Computed values

## MgO2H2(0001)/Cu2O(111)
r2SCAN+rVV10 results
work of interfacial separation: 0.700 J/m^2
shortest interatomic distance across the interface: 1.80 Å
interface dipole barrier: -3.29 eV

## F-43m InP(110) on Fdd2 Ag2O3(010)
r2SCAN+rVV10 with HSE06 band edges results
band offset VBM(InP) − VBM(Ag2O3): 1.01 eV
band offset CBM(InP) − CBM(Ag2O3): 0.689 eV

## Hg0.25Zn0.25Mg0.5Se/MgS1−xSex (x = 0.6875), pseudomorphic on InP(110)
HSE06 + SOC results
band offset CBM(MgS0.3125Se0.6875) − CBM(Hg0.25Zn0.25Mg0.5Se): 0.865 eV
band offset VBM(Hg0.25Zn0.25Mg0.5Se) − VBM(MgS0.3125Se0.6875): 0.768 eV
theoretical E_g(Hg0.25Zn0.25Mg0.5Se): 1.98 eV
theoretical E_g(MgS0.3125Se0.6875): 3.61 eV

## Ti3AlC2(0001)/FeSn(0001)
r2SCAN+rVV10 results
work of interfacial separation: 4.41 J/m^2
shortest interatomic distance across the interface: 2.55 Å
interfacial contact potential: 0.0460 eV

## Ge0.875Sn0.125/Si0.0625Ge0.84375Sn0.09375 on Ge0.875Sn0.125(001)
HSE06 + SOC results
band offset CBM(Si0.0625Ge0.84375Sn0.09375) − CBM(Ge0.875Sn0.125): 0.110 eV
band offset VBM(Ge0.875Sn0.125) − VBM(Si0.0625Ge0.84375Sn0.09375): 0.0344 eV
theoretical E_g(Ge0.875Sn0.125): 0.268 eV
theoretical E_g(Si0.0625Ge0.84375Sn0.09375): 0.413 eV

## InAs/AlAs1−xSbx (x = 0.625), pseudomorphic on In0.6875Al0.3125As(001)
HSE06 + SOC results
band offset CBM(AlAs0.375Sb0.625) − CBM(InAs): 1.15 eV
band offset VBM(InAs) − VBM(AlAs0.375Sb0.625): 0.0262 eV
theoretical E_g(InAs): 0.318 eV
theoretical E_g(AlAs0.375Sb0.625): 1.49 eV

## BiOBr(001)/cubic PbTiO3(100) stack
r2SCAN+rVV10 with HSE06 band edges results
band offset VBM(BiOBr) − VBM(PbTiO3): -2.24 eV
band offset CBM(BiOBr) − CBM(PbTiO3): -2.15 eV

## Ni(100) contact on monoclinic BiVO4(010)
r2SCAN+rVV10 with HSE06 band edges results
remark: this method failed a lab check: a barrier's change between two metals on one substrate
electron barrier height: 0.606 eV
hole barrier height: 2.53 eV